Calculated properties

Ca2Au3Ga6 (P-62m)
functional: r²SCAN
volume-normalized absorption cross section of a small nanosphere in water (400–700 nm): 16 μm²/μm³
volume-normalized absorption cross section of a small nanosphere in water (700–1350 nm): 3.8 μm²/μm³